formula, space group, system, method, formation enthalpy [eV]
ordered In₀.₅Ga₀.₅S₀.₅Te₀.₅, P6̄m2, "neutral antisite Te on the S sublattice, supercell size: 32 atoms, reference: pure elements", r²SCAN+D3(BJ), 0.37